Crystal	Case	Theory	Remark	net Bader charge of the adsorbate [e]	Φ(with adsorbate) − Φ(without adsorbate) [eV]	Unsigned net spin moment of the adsorbate by Hirshfeld population analysis [Bohr magnetons]
HO2 adsorbed on bare Cu(111)	coverage 1.14 per nm², intact	r2SCAN+rVV10	at best metastable, as a reacted form is lower in r2SCAN+rVV10	-0.66	-0.23	0.00